DFT results

Calculations on CH₃OH* decomposition to CH₂OH* and H* on the (111) face of iridium carrying 3.1 acetylacetonate groups per square nanometer (1.61 nm² cell, acac: acetylacetonate) with r2SCAN+rVV10//rev-vdW-DF2 (remark: the same calculation in rev-vdW-DF2 missed its lab check on clean surfaces' barriers; the layer has a lower arrangement that the search missed; the search may have missed a lower arrangement of the layer) yield an energy barrier for the surface reaction from the adsorbed initial state of 1.18 eV and a transition-state energy relative to the gas-phase reactant of 0.66 eV.
With r2SCAN+rVV10//rev-vdW-DF2, we obtain for the dissociation of adsorbed CH₃CH₂I into C₂H₅* and I* on Ru(0001) bearing 1.3 1,5-cyclooctadiene per nm² (1.59 nm² cell, cod: 1,5-cyclooctadiene) (remark: the same calculation in rev-vdW-DF2 missed its lab check on clean surfaces' barriers; further bonds break past the saddle) an energy barrier for the surface reaction from the adsorbed initial state of 0.12 eV and a reverse barrier height, Eb,rev, from products at infinite separation on the surface of 1.90 eV.
With r2SCAN+rVV10//rev-vdW-DF2, we obtain for MoOCl₄* → MoCl₄* + O* on the Mo/Si-terminated (110) surface of tetragonal MoSi₂ (remark: the same calculation in rev-vdW-DF2 missed its lab check; it probably has a faster way to split) an energy barrier for the surface reaction from the adsorbed initial state of 0.55 eV and a transition-state energy relative to the gas-phase reactant of -4.62 eV.
With rev-vdW-DF2, we obtain for the reaction CH3N(CH3)CH2C(CH3)O* → CH3N(CH3)CH2C(CH2)O* + H* on Ni/Si-terminated NiSi(010) (axes b < a < c) (remark: this method missed its lab check) an energy barrier for the surface reaction from the adsorbed initial state of 1.28 eV and a transition-state energy relative to the gas-phase reactant of -1.64 eV.